Computed values

## In2SbAlAs4 (space group P3m1)
GGA-PBE results
remark: doubtful: it includes the strain energy of another functional's geometry
formation energy: -0.1 eV/atom

## indium mononitride (InN)
GGA-PBE results
formation energy: 0.1 eV/atom
expt.: formation enthalpy = -4.8 kcal/mol, or -0.104 eV/atom (298 K)